(100) monoclinic RbAgO2 surface in C2/c, #15, 9.8 Å film | DFT-PBEsol | surface energy 0.44 J/m2
(110) cubic NbW2Mo surface in F-43m, #216, 11.2 Å film | HSE12 (remark: doubtful: it includes the strain energy of another functional's geometry) | surface energy 3.47 J/m2